Computed values

Crystal & System & Theory & Remark & Decades of uptake selectivity, TiSi2(001) over SiOCH, at 150 °C \\
\hline
bare C54-TiSi2(001) versus methylated amorphous SiO2 (a model of SiOCH), with 2.8 Si-CH3 and 1.4 OH per nm² & initial uptake of tricarbonyl(trimethylenemethane)ruthenium after the inhibitor bis(dimethylamino)dimethylsilane (100 Pa; a layer with a one-molecule gap in each cell wherever it stays, which leaves SiOCH with none), precursor pressure of 10 Pa & transition-state theory on rev-vdW-DF2//r²SCAN+rVV10 (no better than guessing on published processes) & this method missed its lab check on sticking probabilities; first steps on ideal surfaces, not a film's selectivity; one patch of a glass that a learned potential made; the slab has a lower form; the slab may have a lower form; this approach missed its lab check on selectivity; uptake on SiOCH may be too low; uptake on TiSi2(001) may be too high & 11.3 \\